Relaxed structures from a DFT study of the aqueous cleavage of the In-P bond of InCl2(H2O)-PH2 (a cluster model of InP) by water; 3 further explicit waters, hydrolysis

They can include metastable forms and fragments. Learned potentials proposed many of the starting structures.

The products' complex (2 Cl, 12 H, 1 In, 5 O and 1 P atoms, singlet), relaxed in B3LYP-D4 in a continuum of water:
21
pbc="F F F"
O 0.518 -1.125 1.526
In -0.279 0.21 0.11
Cl -1.22 -1.5 -1.42
Cl -0.913 2.23 -1.137
P 1.157 -0.283 -4.071
O -1.183 -0.819 3.521
O 0.674 1.722 1.637
O 1.804 0.312 -0.876
O -2.195 0.394 1.376
H 0.518 -2.022 1.16
H -0.477 -1.059 2.845
H -0.122 0.194 -4.45
H 0.921 -1.637 -4.415
H 1.813 0.066 -5.279
H -1.6 -1.656 3.775
H -1.992 -0.007 2.27
H 0.187 2.558 1.738
H 1.76 0.165 -1.851
H 2.378 -0.395 -0.533
H 0.726 1.345 2.531
H -2.476 1.308 1.544
